Simulation summary

Fe3GaN in Pm-3m by DFT-PBEsol => formation energy -0.29 eV/atom
Cd$_3$S$_2$Se in Cm by MACE-MPA-0 (machine-learned potential) => formation energy -0.64 eV/atom
IrRu$_7$Ge$_2$Si$_6$ in Pm by PET-OMat-S (machine-learned potential) => formation energy -0.49 eV/atom
Mg$_2$CaHgTe$_4$ in R3m by SevenNet-l3i5 (machine-learned potential) => formation energy -0.77 eV/atom
InAgTi2O6 in I-42m by DFT-PBE => formation energy -2.08 eV/atom
Ta$_5$Hf$_3$C$_8$ in R-3m by DFT (r2SCAN) => formation energy -0.93 eV/atom
Na$_2$ZnMnF$_7$ in Imma by PBE+U => formation energy -2.83 eV/atom
Na$_2$V$_3$Cl$_8$ in R-3m by DFT (LDA) (remark: not the ground state; doubtful: it includes the strain energy of another functional's geometry) => formation energy -1.39 eV/atom